Calculated properties

Within one-shot HSE06 on r2SCAN+rVV10 orbitals and geometries, a slab model of the monoclinic Hf0.5Zr0.5O2 (-101) surface (P21/c, free-standing, 8 cation layers) (hafnium and zirconium occupying alternate planes, 1 NH3 added to each face of the 35 Å² cell) (remark: this method missed its lab check; sensitive to the arrangement of H; the k-mesh can miss a band edge) is found to have an E_vac − E_VBM(bulk) averaged over both surfaces of 6.36 eV.
Within PW6B95-D3(BJ) on a saddle from the learned potential OrbMol-v2, the formation of V(SiCl3)Cl3 from VCl4 and SiCl2 via gas-phase insertion (remark: not checked against measurements; DFT didn't confirm this saddle) is found to have an E_elec(TS) − E_elec(separated reactants) on the doublet surface of -19.8 kJ/mol.
Interstitial C diffusion in B2Ti [P6/mmm, No. 191] was studied in PBEsol on rescaled r2SCAN geometries (remark: not checked against measurements; one hop wasn't confirmed by a DFT saddle, so a barrier may be higher; reaching this path from the most stable site may cost more), where its migration energy for three-dimensional diffusion excluding zero-point energy equals 0.85 eV and its ZPE-corrected 3D migration barrier (ZPE from r2SCAN) equals 0.84 eV.
TaF5 adsorbed on H-precovered (13.8 nm⁻²) Si-terminated TaSi2(10-12) (surface cell area 1.53 nm²) was studied in optB88-vdW//rev-vdW-DF2 (remark: the same calculation in rev-vdW-DF2 missed its lab check on clean surfaces), where its Ead (negative = bound) equals -0.72 eV.
Within r2SCAN ΔSCF, an amorphous oxide with a metal composition of In:Ga:Zn = 1:4:1 (defect-free, melt-quenched sample 3) (remark: such values missed their lab check; a learned potential made the glass) is found to have a change in the mean O 1s − In 3d binding energy difference relative to crystalline In2O3 of 0.21 eV, a change in the average O 1s − Ga 2p binding energy difference relative to crystalline β-Ga2O3 of -0.13 eV and a change in the mean O 1s − Zn 2p binding energy difference relative to crystalline ZnO of -0.22 eV.
the NiCl2···N2H4 precursor complex on the gas-phase oxidative-addition pathway to Ni(NH2)2Cl2 (spin multiplicity 3) was studied in ωB97M-V//ωB97X-D3(BJ) (remark: not checked against measurements), where its H(298 K) − ΣH(free reactants, 298 K) equals -132.1 kJ/mol.
Within r2SCAN+rVV10, a free-standing (001) film of 6 cation layers cut from monoclinic (P21/c) ZrO2 (2×1 cell, bare, doped with 2 Gd for Zr and 1 O vacancy per 54 Å² cell, dopants in the middle layers) (remark: not checked against measurements; includes the doped film's leaving its phase) is found to have a site-averaged gadolinium effective coordination number of 6.9, an average bond length d_avg at the Gd site of 2.325 Å, an average Bader effective charge of Gd of 2.12 e, a closest Gd···Gd contact distance of 6.25 Å, a separation of the closest Gd–V_O pair of 2.30 Å and a bond-vector change averaged over bonds far from the dopants of 0.29 Å.
A Si atom occupying an Al lattice site next to a Cl atom occupying an O lattice site in alpha-Al2O3 (C1 geometry, q = 0) was studied in PBEsol at r2SCAN's lattice, where its interatomic distance d_Si–O from the defect Si, averaged over 3 adjacent O atoms equals 1.745 Å.